{"compound": "otherwise clean Si(001)-2×1", "system": "reaction SiCl3* → SiCl2* + Cl* (decomposition of an adsorbed fragment; the group's Cl moves to a surface Si atom that is two bonds from its site, and its Si atom bonds to a surface Si atom that is two bonds from its site) at the two atoms of one dimer (Si-SiCl3 and Si-Cl), 2.36 nm² cell", "method": "transition-state theory on HSE06-D3(BJ)//r2SCAN+rVV10", "remark": "r2SCAN+rVV10 missed its lab check on barriers; a state with two lone dangling bonds may have a lower, spin-polarized form", "log10 of the rate constant in s⁻¹ at 400 °C": 6.2, "log10 of the rate constant in s⁻¹ at 600 °C": 7.8, "log10 of the rate constant in s⁻¹ at 800 °C": 8.7, "log10 of the rate constant in s⁻¹ at 1000 °C": 9.4}
{"compound": "Si0.5Ge0.5(001)-(2×1) at the Si in-plane lattice parameter (ε = −2.0%), otherwise clean", "system": "reaction H* + H* → H2(g) (recombinative desorption) at neighbouring atoms of two dimers in one row (Si-H and Ge-H), 2.36 nm² surface cell", "method": "transition-state theory on r2SCAN+rVV10", "remark": "this method missed its lab check on barriers; a higher saddle may lie on the way; one random arrangement of the alloy", "log10 of the rate constant in s⁻¹ at 400 °C": -3.1, "log10 of the rate constant in s⁻¹ at 600 °C": 0.8, "log10 of the rate constant in s⁻¹ at 800 °C": 3.3, "log10 of the rate constant in s⁻¹ at 1000 °C": 5.1}
{"compound": "α-cristobalite SiO2(101) with 4.9 single silanols per nm²", "system": "reaction Ge-O-H* + Hf(NMe2)4 → Ge-O-Hf(NMe2)3* + HNMe2 (next cycle's ligand exchange; following O-H* + GeCl4 → O-GeCl3* + HCl and then O-GeCl3* + H2O → O-GeCl2(OH)* + HCl and then O-GeCl2(OH)* + H2O → O-GeCl(OH)2* + HCl and then O-GeCl(OH)2* + H2O → O-Ge(OH)3* + HCl; the grafted Ge is bonded to one O of the surface), 1.63 nm² cell", "method": "transition-state theory on rev-vdW-DF2//r2SCAN+rVV10", "remark": "r2SCAN+rVV10 missed its lab check on barriers; a barrierless path may exist; a lower path may exist", "common logarithm of the rate constant in s⁻¹ for the adsorbed reactant to cross the barrier at 100 °C": 11.3, "common logarithm of the rate constant in s⁻¹ for the adsorbed reactant to cross the barrier at 200 °C": 11.7, "common logarithm of the rate constant in s⁻¹ for the adsorbed reactant to cross the barrier at 300 °C": 12.0, "common logarithm of the rate constant in s⁻¹ for the adsorbed reactant to cross the barrier at 400 °C": 12.2}
{"compound": "otherwise clean Ge(111)-2×2 with adatoms", "system": "reaction Cl* + H* → HCl(g) (recombinative desorption) at an adatom and the nearest rest atom (Ge-Cl and Ge-H), 1.66 nm² surface cell", "method": "transition-state theory on r2SCAN+rVV10", "remark": "this method missed its lab check on barriers; the products lie above the transition state", "log10 of the rate constant in s⁻¹ at 300 °C": 2.8, "log10 of the rate constant in s⁻¹ at 400 °C": 4.3, "log10 of the rate constant in s⁻¹ at 500 °C": 5.5}